DFT results

1. Sr4SbSe2Cl in I4/mmm: r2SCAN+rVV10 volume 32.0 Å³/atom